Computed values

At the DFT (r2SCAN) level, LiBa3Os2O9 [P63/mmc] shows a spectral extent of optical hyperbolicity of 0.13 eV and an average interband contribution to Im(ε) in the 800–2500 nm range of 2.3.
At the DFT (r2SCAN) level, AuCu₃Pd₂ [Cmmm, #65] shows a lightness in the CIE L*a*b* color space of 83, a CIE a* of 1, a b* of 6 and a chroma C* of 6.